[HSE06 (relaxed in HSE06)] interstitial F in amorphous Ga-Zn-O with an Ga/Zn atomic ratio of 2/1, site occupied as fluoride at defect charge -1, F shared by two Zn cations 1.97 and 2.01 Å away, electron chemical potential at the CBM, ½F2 reference state (remark: a learned potential made the glass; not checked against measurements; one site in one model): formation energy at charge -1 = -3.87 eV
[optB88-vdW//rev-vdW-DF2] SiFCH3* on the Ni-terminated δ-Ni2Si(100) surface (axes b < a < c) (remark: the same calculation in rev-vdW-DF2 missed its lab check): formation energy relative to CH4(g), SiH4(g), HF(g) and H2(g) = -1.84 eV
[HISS] N_O defect in a-In-Zn-O (In/Zn = 5/1), at an O site originally bonded to Zn at 2.04 Å, In at 2.27 Å, In at 2.32 Å, In at 2.43 Å, In at 2.53 Å, Fermi level at the conduction band minimum, against ½N2 and ½O2 (remark: a learned potential made the glass; not checked against measurements, and a related check on crystals missed; a single hole may be bound too weakly; one site in one model): formation energy at charge 0 = 4.66 eV
[HSE06] N on O's site in amorphous In-Ga-Zn oxide (In:Ga:Zn = 1:3:2), at an O site originally bonded to Ga at 1.84 Å, Zn at 1.98 Å, Ga at 2.01 Å, Zn at 2.16 Å, Fermi level at the conduction band minimum, against ½N2 and ½O2 (remark: a learned potential made the glass; not checked against measurements, and a related check on crystals missed; one site in one model): formation energy at charge +1 = 5.25 eV, formation energy at charge -1 = 3.18 eV
[RPBE//rev-vdW-DF2] CH2CHCH2O adsorbed on Co(0001) (remark: the same calculation in rev-vdW-DF2 missed its lab check): E_f [CH4(g)/H2O(g)/H2(g) reference] = 4.13 eV
[r2SCAN+rVV10//rev-vdW-DF2] NH2 on the Co/Si-terminated (100) surface of CoSi (remark: the same calculation in rev-vdW-DF2 missed its lab check; the energy of spin polarization is rev-vdW-DF2's; the slab's lower magnetic state isn't used): formation energy (reference species: NH3(g), H2(g)) = -1.05 eV
[HISS] interstitial O in amorphous In-Ga-Zn oxide (In:Ga:Zn = 1:2:1), at a site where it rests at charge 0 as a peroxide ion, with O bonded to In at 2.14 Å, In at 2.20 Å, and O bonded to Zn at 2.01 Å, Zn at 2.21 Å, In at 2.25 Å, Fermi level at the conduction band minimum, against ½O2 (remark: a learned potential made the glass; not checked against measurements, and a related check on crystals missed; one site in one model): formation energy at charge 0 = 0.49 eV, formation energy at charge -2 = -1.87 eV
[rev-vdW-DF2] SiH2SiH2 adsorbed on Si-terminated tetragonal MoSi2(112) (remark: this method missed its lab check; some starts fell apart, so it may be short-lived): formation energy (reference species: SiH4(g), H2(g)) = -1.06 eV
[r2SCAN+rVV10//rev-vdW-DF2] CCHCHC(C)O adsorbed on the Rh(211) surface (remark: the same calculation in rev-vdW-DF2 missed its lab check; the slab's lower magnetic state isn't used): E_f [CH4(g)/H2O(g)/H2(g) reference] = 5.37 eV
[rev-vdW-DF2] adsorbed CH2C(CH)N on Si-terminated TaSi2(10-12) (remark: this method missed its lab check): E_f [CH4(g)/NH3(g)/H2(g) reference] = 2.83 eV
[RPBE//rev-vdW-DF2] cyclic adsorbate cyclo[C(CHCH2)CH(O)CHCHCHCH] on a Ru(10-15) slab (remark: the same calculation in rev-vdW-DF2 missed its lab check): E_f [CH4(g)/H2O(g)/H2(g) reference] = 9.06 eV
[r2SCAN+rVV10//rev-vdW-DF2] Al(CH3)2ClI adsorbed on Al-terminated γ-TiAl(110) (remark: the same calculation in rev-vdW-DF2 missed its lab check; the slab's lower magnetic state isn't used): energy of formation from Al(s), CH4(g), HCl(g), HI(g) and H2(g) = -2.47 eV
[r2SCAN] N_O defect in a-In-Zn-O (In/Zn = 1/1), at an O site originally bonded to Zn at 1.96 Å, In at 2.09 Å, In at 2.14 Å, Zn at 2.22 Å, Fermi level at the conduction band minimum, against ½N2 and ½O2 (remark: a learned potential made the glass; not checked against measurements, and a related check on crystals missed; one site in one model; includes a lasting rearrangement of the glass): formation energy at charge +1 = 4.72 eV
[optB88-vdW//rev-vdW-DF2] CCCC on the Si-terminated (111) surface of C54-phase TiSi2 (remark: the same calculation in rev-vdW-DF2 missed its lab check; the surface itself rearranges): formation energy (reference species: CH4(g), H2(g)) = 6.87 eV
[optB88-vdW//rev-vdW-DF2] Al(N(CH3)2)Cl adsorbed on Al/Co-terminated CoAl(110) (remark: the same calculation in rev-vdW-DF2 missed its lab check): energy of formation from Al(s), CH4(g), NH3(g), HCl(g) and H2(g) = -1.84 eV
[r2SCAN+rVV10//rev-vdW-DF2] Mo(CO)3 adsorbed on the Mo(111) surface (remark: the same calculation in rev-vdW-DF2 missed its lab check): formation energy relative to Mo(s), CH4(g), H2O(g) and H2(g) = 3.15 eV
[r2SCAN+rVV10//rev-vdW-DF2] adsorbed CH2CHCHCH on Al-terminated θ-CuAl2(001) (remark: the same calculation in rev-vdW-DF2 missed its lab check): formation energy (reference species: CH4(g), H2(g)) = 3.99 eV
[optB88-vdW//rev-vdW-DF2] ring fragment cyclo[CH(SiI)CHCHCHCH] adsorbed on the Si-terminated CoSi2(111) facet (remark: the same calculation in rev-vdW-DF2 missed its lab check): formation energy relative to HI(g), SiH4(g), CH4(g) and H2(g) = 3.92 eV
[PBEsol on r2SCAN geometries] RuTi intermetallic [Pm-3m], neutral ruthenium vacancy, Δμ_i ≤ 0 and vacancy E_f ≥ 0 as the only bounds on the rich limits, no limits from other compounds (remark: not checked against measurements): Ru-rich formation energy = 2.72 eV, Ti-rich formation energy = 1.21 eV
[r2SCAN+rVV10//rev-vdW-DF2] Ti(HBr)(NH) on the N/Ti-terminated (100) surface of TiN (remark: the same calculation in rev-vdW-DF2 missed its lab check): formation energy relative to Ti(s), HBr(g), NH3(g) and H2(g) = -0.04 eV
[rev-vdW-DF2] CF3 adsorbed on the Ir(111) surface (remark: this method missed its lab check): E_f [HF(g)/CH4(g)/H2(g) reference] = 1.97 eV
[rev-vdW-DF2] CH3CH2CH2C on the Sc/Si-terminated ScSi(010) surface (c < a < b setting) (remark: this method missed its lab check; the program warned about an electronic state): formation energy (reference species: CH4(g), H2(g)) = 3.06 eV
[rev-vdW-DF2] CH3N(CH3)CH2CHN(CH3)CH3 adsorbed on the Ni(111) surface (remark: this method missed its lab check): E_f [CH4(g)/NH3(g)/H2(g) reference] = 4.46 eV
[r2SCAN+rVV10//rev-vdW-DF2] cyclo-CCCH2CH2CHCHCHCH2 adsorbed on the Al/Ir-terminated IrAl(110) surface (remark: the same calculation in rev-vdW-DF2 missed its lab check): formation energy (reference species: CH4(g), H2(g)) = 8.10 eV